Simulation summary

- Ca4GeSe5 in I4: r²SCAN+rVV10 rms displacement at 298 K (Ca, c) 0.100 Å, rms displacement at 298 K (Ca, perpendicular to c) 0.099 Å, rms displacement at 298 K (Ge, c) 0.105 Å, rms displacement at 298 K (Ge, perpendicular to c) 0.150 Å, rms displacement at 298 K (Se, c) 0.095 Å, rms displacement at 298 K (Se, perpendicular to c) 0.097 Å
- CoSr3N3 in P63/m: r²SCAN rms displacement at 298 K (Sr, c) 0.083 Å, rms displacement at 298 K (Sr, perpendicular to c) 0.091 Å, rms displacement at 298 K (Co, c) 0.080 Å, rms displacement at 298 K (Co, perpendicular to c) 0.080 Å, rms displacement at 298 K (N, c) 0.094 Å, rms displacement at 298 K (N, perpendicular to c) 0.092 Å
- V2Co2GaSb in I-42d: r²SCAN rms displacement at 298 K (V, c) 0.064 Å, rms displacement at 298 K (V, perpendicular to c) 0.065 Å, rms displacement at 298 K (Co, c) 0.063 Å, rms displacement at 298 K (Co, perpendicular to c) 0.063 Å, rms displacement at 298 K (Ga, c) 0.066 Å, rms displacement at 298 K (Ga, perpendicular to c) 0.070 Å
- NbSrF7 in P21/m: r²SCAN rms displacement at 298 K (Sr, a) 0.102 Å, rms displacement at 298 K (Sr, b) 0.095 Å, rms displacement at 298 K (Sr, c) 0.088 Å, rms displacement at 298 K (Nb, a) 0.080 Å, rms displacement at 298 K (Nb, b) 0.084 Å, rms displacement at 298 K (Nb, c) 0.079 Å
- VMgY2O6 in P21/c: r²SCAN+U rms displacement at 298 K (V, a) 0.059 Å, rms displacement at 298 K (V, b) 0.058 Å, rms displacement at 298 K (V, c) 0.059 Å, rms displacement at 298 K (O, a) 0.074 Å, rms displacement at 298 K (O, b) 0.072 Å, rms displacement at 298 K (O, c) 0.074 Å
- CrSi2-type Sn2Hf: r²SCAN rms displacement at 298 K (Hf, c) 0.074 Å, rms displacement at 298 K (Hf, perpendicular to c) 0.074 Å, rms displacement at 298 K (Sn, c) 0.076 Å, rms displacement at 298 K (Sn, perpendicular to c) 0.082 Å
- Ga2GeO4F2 in Pnma: r²SCAN rms displacement at 298 K (O, a) 0.072 Å, rms displacement at 298 K (O, b) 0.068 Å, rms displacement at 298 K (O, c) 0.076 Å, rms displacement at 298 K (F, a) 0.097 Å, rms displacement at 298 K (F, b) 0.091 Å, rms displacement at 298 K (F, c) 0.091 Å
- orthorhombic CoMnSi in Pnma: r²SCAN rms displacement at 298 K (Si, a) 0.071 Å, rms displacement at 298 K (Si, b) 0.061 Å, rms displacement at 298 K (Si, c) 0.069 Å
- NbFeMn2O6 in R3: r²SCAN+U rms displacement at 298 K (O, c) 0.086 Å, rms displacement at 298 K (O, perpendicular to c) 0.077 Å
- CsFe3Se2O6F6 in P-3m1: r²SCAN+U rms displacement at 298 K (Cs, c) 0.163 Å, rms displacement at 298 K (Cs, perpendicular to c) 0.142 Å, rms displacement at 298 K (Fe, c) 0.124 Å, rms displacement at 298 K (Fe, perpendicular to c) 0.073 Å, rms displacement at 298 K (Se, c) 0.126 Å, rms displacement at 298 K (Se, perpendicular to c) 0.085 Å
- CsCrCl3 in C2/c: r²SCAN+U+rVV10 rms displacement at 298 K (Cl, a) 0.144 Å, rms displacement at 298 K (Cl, b) 0.142 Å, rms displacement at 298 K (Cl, c) 0.151 Å
- VNb6Tl2Cl18 in R-3: r²SCAN+U rms displacement at 298 K (Cl, c) 0.113 Å, rms displacement at 298 K (Cl, perpendicular to c) 0.112 Å
- ordered MnGa0.5Al0.5 in Pmmm: r²SCAN rms displacement at 298 K (Al, a) 0.071 Å, rms displacement at 298 K (Al, b) 0.078 Å, rms displacement at 298 K (Al, c) 0.074 Å
- ScLaS3 in Pnma: r²SCAN rms displacement at 298 K (La, a) 0.104 Å, rms displacement at 298 K (La, b) 0.073 Å, rms displacement at 298 K (La, c) 0.088 Å, rms displacement at 298 K (Sc, a) 0.091 Å, rms displacement at 298 K (Sc, b) 0.085 Å, rms displacement at 298 K (Sc, c) 0.080 Å
- YSiBO5 in P31: r²SCAN rms displacement at 298 K (Y, c) 0.078 Å, rms displacement at 298 K (Y, perpendicular to c) 0.064 Å, rms displacement at 298 K (Si, c) 0.056 Å, rms displacement at 298 K (Si, perpendicular to c) 0.059 Å, rms displacement at 298 K (B, c) 0.063 Å, rms displacement at 298 K (B, perpendicular to c) 0.066 Å
- VCr3AlS8 in R3m: r²SCAN rms displacement at 298 K (S, c) 0.082 Å, rms displacement at 298 K (S, perpendicular to c) 0.082 Å
- MoKSbO5 in P21/c: r²SCAN rms displacement at 298 K (Sb, a) 0.105 Å, rms displacement at 298 K (Sb, b) 0.111 Å, rms displacement at 298 K (Sb, c) 0.101 Å, rms displacement at 298 K (O, a) 0.144 Å, rms displacement at 298 K (O, b) 0.147 Å, rms displacement at 298 K (O, c) 0.153 Å
- fergusonite samarium niobate: r²SCAN rms displacement at 298 K (O, a) 0.089 Å, rms displacement at 298 K (O, b) 0.084 Å, rms displacement at 298 K (O, c) 0.088 Å
- ordered HfSe0.5S1.5 in P-3m1: r²SCAN+rVV10 rms displacement at 298 K (Hf, c) 0.122 Å, rms displacement at 298 K (Hf, perpendicular to c) 0.077 Å, rms displacement at 298 K (Se, c) 0.097 Å, rms displacement at 298 K (Se, perpendicular to c) 0.087 Å, rms displacement at 298 K (S, c) 0.100 Å, rms displacement at 298 K (S, perpendicular to c) 0.086 Å
- 211 MAX phase AlTi2C: r²SCAN rms displacement at 298 K (Ti, c) 0.055 Å, rms displacement at 298 K (Ti, perpendicular to c) 0.054 Å, rms displacement at 298 K (Al, c) 0.065 Å, rms displacement at 298 K (Al, perpendicular to c) 0.094 Å, rms displacement at 298 K (C, c) 0.067 Å, rms displacement at 298 K (C, perpendicular to c) 0.058 Å
- Mo2WO6 in P42/mnm: r²SCAN+U rms displacement at 298 K (W, c) 0.053 Å, rms displacement at 298 K (W, perpendicular to c) 0.056 Å, rms displacement at 298 K (Mo, c) 0.055 Å, rms displacement at 298 K (Mo, perpendicular to c) 0.058 Å, rms displacement at 298 K (O, c) 0.069 Å, rms displacement at 298 K (O, perpendicular to c) 0.079 Å
- Rb2PtF6 (rubidium hexafluoroplatinate(IV)) in P-3m1: r²SCAN rms displacement at 298 K (Rb, c) 0.141 Å, rms displacement at 298 K (Rb, perpendicular to c) 0.130 Å, rms displacement at 298 K (Pt, c) 0.113 Å, rms displacement at 298 K (Pt, perpendicular to c) 0.100 Å, rms displacement at 298 K (F, c) 0.151 Å, rms displacement at 298 K (F, perpendicular to c) 0.140 Å
- CuAlS2 in P-4m2: r²SCAN rms displacement at 298 K (Cu, c) 0.119 Å, rms displacement at 298 K (Cu, perpendicular to c) 0.120 Å, rms displacement at 298 K (Al, c) 0.092 Å, rms displacement at 298 K (Al, perpendicular to c) 0.089 Å, rms displacement at 298 K (S, c) 0.088 Å, rms displacement at 298 K (S, perpendicular to c) 0.090 Å
- BaAsF7 in P-1: r²SCAN rms displacement at 298 K (Ba, a) 0.102 Å, rms displacement at 298 K (Ba, b) 0.127 Å, rms displacement at 298 K (Ba, c) 0.118 Å, rms displacement at 298 K (As, a) 0.110 Å, rms displacement at 298 K (As, b) 0.107 Å, rms displacement at 298 K (As, c) 0.108 Å